DFT results

Q: What does PBEsol+D3 give for an atomically thin sheet of PbSrPI?
A: The computed smallest direct gap is 1.273 eV.